First-principles data

We ran r²SCAN on AlB2-type TiB2 (P6/mmm) (+1% biaxial strain in the (0001) plane) (remark: doubtful) and found that its ω_p (basal plane) is 3.656 eV.
We ran GGA-PBEsol on Sc2InN3 (I4/mmm) (+0.75% biaxial strain in the (001) plane) and found that its lattice constant a is 3.226 Å, its lattice parameter c is 13.61 Å, its ρ is 5.786 g/cm^3, its average nearest-neighbor distance is 2.217 Å, its shortest N nearest-neighbour distance is 2.185 Å and its longest N–X distance (X = first-shell neighbor) is 2.334 Å.
We ran PBE+D3(BJ) on cuprite (red copper oxide) and found that its wavenumber of the lowest-lying optical phonon at the Brillouin zone centre (negative if imaginary) is 64.05 cm^-1.
When Be4TeSe3 (P-43m) is calculated with WC (remark: doubtful: it includes the strain energy of another functional's geometry), the energy of mixing ΔE_mix (reference states: BeTe and BeSe, both in space group F-43m) is 30.30 meV/atom.